| Formula | Symmetry | Case | Functional | Remark | Isotropic ²⁹Si hyperfine coupling a [MHz] | Axial ²⁹Si hyperfine coupling b (A∥ = a + 2b) [MHz] |
|---|---|---|---|---|---|---|
| diamond cubic Si | Fd-3m | S on Si's site next to interstitial C, charge +1, spin 1/2, about Cs symmetry, nucleus: Si with 4 Si at 2.34 to 2.36 Å, 3.37 Å from the atom with the most spin, mean of 2 alike | DD-PBE0 on HSE06 geometries | the isotropic part lacks core polarization | -14.1 | -4.86 |